crystal, symmetry, case, theory, remark, result
amorphous In-Ga-Zn oxide (In:Ga:Zn = 1:2:1), -, "Ga atom (bonded to 5 O at 1.82 to 2.10 Å), defect-free, quenched sample 1", r2SCAN with semicore states, such values missed their lab check; a learned potential made the glass, quadrupole coupling C_Q of ⁷¹Ga -20.2 MHz
α-Al2O3, R-3c, "Si on Al's site next to interstitial H, charge +1, spin 1/2, about C1 symmetry, nucleus: O with 4 Al at 1.84 to 1.98 Å and 1 H at 2.03 Å, 2.03 Å from the atom with the most spin", HSE06, this charge is never the stable one, isotropic ¹⁷O hyperfine coupling a -38.3 MHz; axial ¹⁷O hyperfine coupling b (A∥ = a + 2b) -9.03 MHz; quadrupole coupling eQVzz/h of ¹⁷O 2.25 MHz; field-gradient asymmetry η 0.56; net spin on the atom (in its Voronoi cell) 0.049 electrons; net s spin on the atom (in its PAW sphere) 0.005 electrons
first transition state in the aqueous oxidation of the Si-C bond of Si(OSiH3)3-CH3 (a cluster model of a low-k organosilicate) by HO2⁻, -, "3 further explicit waters, etchant at 1 mol/L, multistep oxidation; at this point: Si-O forms", B3LYP-D4/C-PCM, -, Si-C distance (bond to the leaving group) 1.841 Å; magnitude of the imaginary frequency 68 cm-1; Si-O distance (forming bond) 2.650 Å; angle between the forming bond and the bond to the leaving group 76 degrees
ethanethiol adsorbed on clean AlN(101̄0), -, "coverage 1.08 per nm², intact", r2SCAN+rVV10, "not checked against measurements; at best metastable, as a reacted form is lower in r2SCAN+rVV10", adsorption energy (negative if bound) -1.42 eV